Simulation summary

Crystal & Space group & Theory & L* & Colour parameter a* & b* coordinate in CIELAB colour space & CIE 1976 a,b chroma \\
\hline
CoPt₂S₄ & Imma & r2SCAN & 77 & -2 & 6 & 7 \\